Simulation summary

Formula	Case	Theory	Remark	Ru 3d5/2 BE (vs. EF, one-point calibration to experiment) [eV]	EB(Ru 3d5/2) − EB(substrate Ru 3d5/2) [eV]	Initial-state Ru 3d5/2 chemical shift referenced to the substrate signal [eV]	Final-state contribution to the Ru 3d5/2 core-level shift relative to the substrate peak [eV]
Ru(0001), with a quarter layer of O in hcp hollows (2×2)	surface Ru atom (bonded to 9 Ru, and to Cl of the adsorbate; 1.2 Å below the adsorbate-free surface's top heavy atom; one of 4 alike) beside reacted BCl3 (split into BCl2 (on O and Ru) and Cl (on Ru)), coverage 0.99 per nm²	r2SCAN ΔSCF on r2SCAN+rVV10 geometries	its lab check passed, but had no case like this; other products may be lower	279.68	-0.32	-0.29	-0.03